{"formula": "high-temperature LaIr₂Si₂", "case": "(001) surface", "xc": "learned potential, on a structure that it relaxed and DFT didn't", "adsorption energy of C by a learned potential, which relaxed the structure [eV]": 2.42, "adsorption energy of CH3 by a learned potential, which relaxed the structure [eV]": -0.28, "adsorption energy of C less that of CH3 by a learned potential, which relaxed the structure [eV]": 2.69}
{"formula": "CsCaHfF₇", "sg": "Pbcm, orthorhombic", "xc": "DFT-r2SCAN", "density [g/cm³]": 4.69, "energy above competing phases [meV/atom]": 22, "cohesive energy [eV/atom]": 5.50}
{"formula": "gamma-CuI", "sg": "F-43m", "expt.": "band gap = 2.95 eV (298 K)", "xc": "PBE0", "calculated band gap [eV]": 3.27}
{"formula": "Sn₃Sb₂Se₆", "sg": "Pnma, orthorhombic", "xc": "DFT-HSE06", "calculated band gap [eV]": 0.97}
{"formula": "Rb2P2S6", "sg": "Immm", "xc": "DFT-r2SCAN", "electronic permittivity by r2SCAN": 3.86}
{"formula": "Ca-doped Al₁₈Ga₁₈N₃₆", "xc": "VASP (PBE+U)", "level above the valence edge [eV]": 1.005, "log10 of the hole capture coefficient [cm³/s]": -6.78, "DLTS peak temperature [K]": 457, "radiative electron capture coefficient [10⁻¹³ cm³/s]": 0.190}
{"formula": "ScAl2N3", "sg": "Cmc21", "case": "(100) surface", "xc": "DFT-r2SCAN", "surface energy [J/m²]": 1.99}
{"formula": "MgFe₂Ge₂", "sg": "I4/mmm, tetragonal", "xc": "DFT-r2SCAN", "net moment [μB per atom]": 0.90}
{"formula": "Er₂Ru₂Sn", "sg": "Cmmm, orthorhombic", "xc": "DFT-r2SCAN", "remark": "4f levels left out", "calculated band gap [eV]": 0.00}
{"formula": "NaAlGe₃O₈", "sg": "Cm, monoclinic", "xc": "DFT-r2SCAN", "volume [Å³ per atom]": 10.3}
{"formula": "CCH|Ge4|Cl with 10×10¹² electrons per cm²", "xc": "Our DFT code (LDA, charged gate)", "Stark shift of the gap [meV]": -49, "gate voltage [V]": 2.33}
{"formula": "PdInCl₇", "sg": "C222, orthorhombic", "xc": "DFT-HSE06", "calculated least direct gap [eV]": 2.26}